First-principles data

CHGNet 0.3.0 (machine-learned potential) gives Ni3Ag2SbO8 (R-3m) a V/N of 12.2 Å³ per atom.

GGA-PBEsol predicts that AuCoRb4C4 (P-3m1) has a calculated energy band gap of 0.00 eV.

GGA-PBEsol predicts that Al2Ga2GeO8 (Cm) (-1% uniaxial deformation along [001]) has an energy difference ΔE with respect to the unstrained lattice of 0.854 meV/atom and a uniaxial tensile stress (negative in compression) of -2.417 GPa.

GGA-PBEsol predicts that ZrW3C4 (R-3m) has an electronic density of states near the Fermi level (within about 0.2 eV) of 0.412 states/eV per atom, a G_Hill of 187.8 GPa, a Hill-averaged Young's modulus of 477.5 GPa, an elastic stiffness constant C11 of 578.1 GPa, an elastic stiffness constant C12 of 203.1 GPa and an elastic stiffness constant C13 of 258.0 GPa.

CHGNet 0.3.0 (machine-learned potential) gives SnPbS2 (Pmm2) (remark: doubtful) a V/N of 26.1 Å³ per atom.

GGA-PBEsol predicts that GeTi3O8 (R3m) has a lattice parameter a of 5.828 Å, a length of lattice vector c of 28.65 Å, a density of 2.035 g/cm³, a ⟨d_NN⟩ of 1.776 Å, a distance from titanium to the closest atom in its first coordination shell of 1.799 Å and a longest Ti–X distance (X = first-shell neighbor) of 1.811 Å.

optB88-vdW gives FeCdOS (R3m) (-1% uniaxial deformation along [0001]) a total magnetic moment per atom of 0.94 Bohr magnetons per atom.

MACE-MPA-0+D3(BJ) (machine-learned potential) gives HfSnSi2O8 (P3m1) a ΔH_f of -2.52 eV atom⁻¹.

GGA-PBEsol predicts that Rb2AgInCl6 double perovskite (Fm-3m) (-0.5% biaxial strain in the (001) plane) (remark: doubtful) has a hole effective mass m_h* harmonically averaged over directions of 0.592 m0.

GGA-PBE gives HgCsSb (P63/mmc) a V/N of 42.4 Å³ per atom.

GGA-PBE predicts that PdSi (P213) has a min. optical phonon freq. at Γ (imag. as negative) of 65.55 1/cm.

rev-vdW-DF2 gives NbTi5C3N3 (Cm) (-2.4% uniaxial deformation along [100]) an electronic density of states near the Fermi level (within about 0.4 eV) of 0.338 states/eV per atom.